First-principles data

orthorhombic CoCu [Pmmn, no. 59] by TPSS -> density of states within about 0.2 eV of the Fermi energy 0.856 states/eV per atom, spin polarization near E_F -60.58 %, highest spin moment of any atom 1.524 Bohr magnetons
orthorhombic Ag2NiSn [Pmmn, no. 59] by TPSS -> density of states within about 0.2 eV of the Fermi energy 0.411 states/eV per atom
trigonal AgAuB2C2 [P-3m1, no. 164], -3% isotropic strain within the (0001) plane by vdW-DF-cx -> density of states within about 0.2 eV of the Fermi energy 0.245 states/eV per atom
monoclinic Al2Ga [C2/c, no. 15] by r2SCAN+D3(BJ) -> density of states within about 0.2 eV of the Fermi energy 0.358 states/eV per atom
RuCuAl2 [Cmme] by GGA-PBEsol -> density of states within about 0.2 eV of the Fermi energy 0.479 states/eV per atom
Fe5Ni3 [Im-3m] by GGA-PBE -> density of states within about 0.2 eV of the Fermi energy 1.444 states/eV per atom, spin polarization near E_F -76.18 %, highest spin moment of any atom 2.741 Bohr magnetons
monoclinic CoFe [P21/m, no. 11] by GGA-PBEsol -> density of states within about 0.2 eV of the Fermi energy 0.916 states/eV per atom, mean Fermi speed 3.106 10⁵ m/s, spin polarization near E_F -65.00 %, highest spin moment of any atom 2.523 Bohr magnetons [experiment: Fe0.5Co0.5 (alloy): ordered moment 2.9 μB (for Fe, neutron diffraction)]
cubic Cr3Ge [Pm-3m, no. 221] by DFT-LDA -> density of states within about 0.2 eV of the Fermi energy 1.446 states/eV per atom, mean Fermi speed 2.298 10⁵ m/s